According to PBEsol, Cs2HgCl (Cmcm, no. 63) (remark: doubtful) has a density of states within about 0.2 eV of the Fermi energy of 0.445 states/eV per atom.

At the PBEsol level, AgLaZnIn2 (I-4m2, no. 119) shows a density of states within about 0.2 eV of the Fermi energy of 0.424 states/eV per atom, a free-carrier plasma energy averaged over all directions of 5.036 eV, a basal-plane Drude plasma energy ħω_p of 4.789 eV, a ħω_p,c of 5.496 eV, a directionally averaged resistivity–mean free path product of 15.32 10⁻¹⁶ Ω m² and a bulk resistivity × MFP, basal plane of 16.89 10⁻¹⁶ Ω m².

According to vdW-DF-cx, InRh2NiC (P4/mmm, no. 123) (same cell size and shape as MgRh2NiC) has a density of states within about 0.2 eV of the Fermi energy of 0.709 states/eV per atom and a largest atomic spin magnetic moment of 0.000 μ_B.

According to r2SCAN+D3(BJ), SrAg2GaZn (Imm2) has a density of states within about 0.2 eV of the Fermi energy of 0.417 states/eV per atom.

At the PBEsol level, AuCuAsO4 (I-4, no. 82) shows a density of states within about 0.2 eV of the Fermi energy of 0.420 states/eV per atom.

According to r2SCAN, WInO4 (Cmmm, no. 65) ((001) biaxial strain, ε = +3%) has a density of states within about 0.2 eV of the Fermi energy of 0.173 states/eV per atom, a strain-induced change in total energy of 20.74 meV atom⁻¹ and an average in-plane normal stress (+ tensile, − compressive) of 9.159 GPa.

At the r2SCAN+rVV10 level, WRuCu2 (I4/mmm) shows a density of states within about 0.2 eV of the Fermi energy of 0.498 states/eV per atom and a ⟨vF⟩ of 5.420 10⁵ m/s.

At the PBEsol level, CoB2 (P63/mmc, no. 194) (same cell size and shape as RuB2) shows a density of states within about 0.2 eV of the Fermi energy of 0.684 states/eV per atom.

At the LDA level, VTaGe4 (C2/m, no. 12) (at 10 GPa) shows a density of states within about 0.2 eV of the Fermi energy of 0.325 states/eV per atom.

According to r2SCAN+rVV10, RuGe2 (C2/m, no. 12) has a density of states within about 0.2 eV of the Fermi energy of 0.176 states/eV per atom.

At the SOGGA level, EuMn2P2 (P-3m1, no. 164) (same cell size and shape as EuMn2As2) shows a density of states within about 0.2 eV of the Fermi energy of 1.068 states/eV per atom, a spin polarisation in the vicinity of the Fermi level of 42.35 % and a largest atomic spin magnetic moment of 6.439 μ_B.

According to r2SCAN, ZrIrP (P-62m, no. 189) has a density of states within about 0.2 eV of the Fermi energy of 0.661 states/eV per atom.

According to LDA, Pd3HgO6 (Cmmm, no. 65) (same cell size and shape as Pd3ZnO6) has a density of states within about 0.2 eV of the Fermi energy of 0.216 states/eV per atom.

According to HISS, PdRhIn2 (P4/mmm) has a density of states within about 0.2 eV of the Fermi energy of 0.359 states/eV per atom and a ⟨vF⟩ of 6.644 10⁵ m/s.

According to SOGGA, Gd2B (R-3m) has a density of states within about 0.2 eV of the Fermi energy of 1.540 states/eV per atom, a ⟨vF⟩ of 1.694 10⁵ m/s, a spin polarisation in the vicinity of the Fermi level of -9.28 % and a largest atomic spin magnetic moment of 6.968 μ_B.

According to PBEsol, InB2NSb2 (Cm, no. 8) (remark: doubtful) has a density of states within about 0.2 eV of the Fermi energy of 0.170 states/eV per atom.